We ran BEEF-vdW on a neutral scandium vacancy (14-fold site) in rhombohedral Sc₄IrCu₂Zn (No. 166) (cell size N_atoms = 32) and found that its DOS near E_F (about ±0.4 eV) is 0.717 states/eV per atom.